First-principles data

## clean (0001)-oriented α-Al₂O₃ surface, C atom (in C11H10Co2O5; bonded to H, C and 2 Co) of the adsorbed product of the step CCTBA → CO* + C11H10Co2O5* (CCTBA dissociates at its Co-C bond), coverage = 0.73/nm2
r2SCAN+rVV10 results
remark: the product may have lower forms
r(C-H): 1.08 angstrom
d(C–C): 1.33 angstrom
shortest C–Co bond: 1.91 angstrom
max. C-Co bond distance: 2.02 angstrom
height relative to the topmost heavy atom of the surface before adsorption: 2.3 angstrom